Task: estimate the TASK on r2SCAN+rVV10 geometries result for a short-circuited W(110)/Hf₀.₅Zr₀.₅O₂(001)/W(110) capacitor with a polar Pca2_1 film (8 cation planes thick, ordered alloy, bcc W strained to fit the film, single domain, polarization counted from cubic fluorite, with Si in place of all the outermost cations at its top interface, at the bottom electrode) (remark: the same calculation in r2SCAN+rVV10 missed its lab check; an interface reacted; includes any change in the interface's bonding).
Answer: change in the electron barrier on polarization switching (pointing away from the electrode minus toward it) -0.56 eV

Task: estimate the PBEsol on r2SCAN+rVV10 geometries result for a short-circuited Ru(0001)/Hf₀.₅Zr₀.₅O₂(111)/Ru(0001) capacitor with a polar Pca2_1 film (6 cation planes thick, ordered alloy, at -1% biaxial strain, hcp Ru strained to fit the film, abrupt single-domain model, polarization counted from cubic fluorite) (remark: the same calculation in r2SCAN+rVV10 missed its lab check; includes any change in the interface's bonding).
Answer: change in the electron barrier on polarization switching (pointing away from the electrode minus toward it) -0.20 eV

Q: What does LDA on r2SCAN+rVV10 geometries give for a short-circuited Mo(110)/Hf₀.₅Zr₀.₅O₂(001)/Mo(110) capacitor with a polar Pca2_1 film (8 cation planes thick, ordered alloy, bcc Mo strained to fit the film, single domain, polarization counted from cubic fluorite, with Si in place of all the outermost cations at its top interface, at the bottom electrode) (remark: the same calculation in r2SCAN+rVV10 missed its lab check; an interface reacted; includes any change in the interface's bonding)?
A: The change in the electron barrier on polarization switching (pointing away from the electrode minus toward it) is 0.04 eV.

Task: estimate the LDA on r2SCAN+rVV10 geometries result for a (001)-oriented SrRuO₃/P4mm-PbTiO₃/SrRuO₃ heterostructure with RuO₂-terminated electrodes under short-circuit boundary conditions (17 cation planes thick, ending in PbO, cubic perovskite SrRuO3 strained to fit the film, abrupt single-domain model, with Ba in place of all the outermost cations at its top interface, at the bottom electrode) (remark: the same calculation in r2SCAN+rVV10 missed its lab check; carriers spilled into the film in r2SCAN+rVV10, so barriers and fields reflect a pinned band edge, not the interface; sensitive to spin; a band edge is near the Fermi level in r2SCAN+rVV10, so carriers may spill into the film; includes any change in the interface's bonding).
Answer: change in the electron barrier on polarization switching (pointing away from the electrode minus toward it) 0.92 eV